Formula	Symmetry	Case	Functional	Lowest zone-center optical phonon frequency (negative if imaginary) [cm^-1]
Pb2GeSSe2	Imm2, No. 44	in the Pb2SnSSe2 lattice	r²SCAN	-116.0